Bi₃K₈O₂₄Ta₅ (No. 221)
functional: HSE
average volume per atom: 13.2 Å³ per atom

HfTa2C2 (R-3m)
functional: r²SCAN
computed bandgap energy: 0.00 eV

C₄HfNb₃ (No. 164)
functional: GGA-PBEsol
formation energy: -0.69 eV per atom

CdAlSiAs3 (P31)
functional: r²SCAN
net spin moment: 0.00 μ_B/atom

Li4Ag2PoTe2 (P-3m1)
functional: r2SCAN+D4
G-modulus: 13 GPa
Young's modulus: 35 GPa

ordered Ga₀.₅Al₀.₅P (No. 122), carriers: holes
functional: a thermal average over PBEsol's bands (fitted to HSE06's, with spin-orbit coupling)
valence-band conductivity effective mass based on HSE06 bands: 0.591 mₑ

face-centered cubic Co, (211) slab
functional: r²SCAN
E_vac − EF: 4.61 eV
measured: Co (fcc, Fm-3m): work function 5 eV

Cu₉Gd₂Mn₂Ni₆ (No. 166)
functional: r²SCAN
average volume per atom: 13.2 Å³ per atom

NdTiNbO6 (P21/c)
functional: r2SCANh
remark: 4f levels left out
computed bandgap energy: 4.72 eV

LiAl4 (I4/m)
functional: r2SCAN, from the optical spectrum
free-carrier plasma energy: 8.89 eV

O₂V(B), (001) slab
functional: r²SCAN
E_vac − EF: 5.08 eV
measured: VO2 (P21/c): work function 4.81 eV

CuMgNaS₄Si (No. 7)
functional: r²SCAN
r2SCAN electronic dielectric constant: 4.70

CdMg₂Sb₆Sr₃Zn₃ (No. 157)
functional: r²SCAN
G-modulus: 25 GPa
Young's modulus: 64 GPa

CaFe3Ti4O12 (R3)
functional: HSE06, on the structure from r2SCAN+U, of the electrons alone, at long wavelengths
refr. index: 2.402
optical birefringence: 0.013

O₄SbSc (No. 18)
functional: r²SCAN
B0: 188 GPa

FeB-type HfSi (Pnma)
functional: r2SCAN, from the Fermi surface
⟨ωp⟩: 2.94 eV